First-principles data

* a free-standing (001) film of 6 cation layers cut from monoclinic (P21/c) ZrO2, 2×1 cell, bare, doped with 1 N for O and 1 F for O per 54 Å² cell, dopants in the outermost cation layer: r2SCAN on r2SCAN+rVV10 geometries (remark: the same calculation in r2SCAN+rVV10 missed its lab check) ΔE_seg referenced to the centre of the slab (negative favours segregation) -0.791 eV per N
* a free-standing (101) film of 6 cation layers cut from anatase (I41/amd) TiO2, 2×1 cell, bare, doped with 1 N for O and 1 F for O per 39 Å² cell, dopants in the second cation layer: PBEsol on r2SCAN+rVV10 geometries (remark: the same calculation in r2SCAN+rVV10 missed its lab check) ΔE_seg referenced to the centre of the slab (negative favours segregation) -0.022 eV per N
* a free-standing (111) film of 6 cation layers cut from monoclinic (P21/c) Hf0.5Zr0.5O2, Hf and Zr in alternate planes, bare, doped with 2 N for O and 1 O vacancy per 49 Å² cell, dopants in the second cation layer: PBEsol on r2SCAN+rVV10 geometries (remark: the same calculation in r2SCAN+rVV10 missed its lab check; includes a lasting rearrangement of the host) ΔE_seg referenced to the centre of the slab (negative favours segregation) -0.365 eV per N
* substrate-free HfO2 film 6 cation layers thick, cut parallel to the (001) plane of the antipolar Pbca crystal, indexed on a 10.0 × 5.2 × 5.0 Å cell, bare, doped with 2 N for O and 1 O vacancy per 52 Å² cell, dopants in the second cation layer: one-shot HSE06 on r2SCAN+rVV10 orbitals and geometries (remark: the same calculation in r2SCAN+rVV10 missed its lab check; includes a move of the O vacancy to the surface; includes a rearrangement of a face with the dopants in the middle) ΔE_seg referenced to the centre of the slab (negative favours segregation) -0.601 eV per N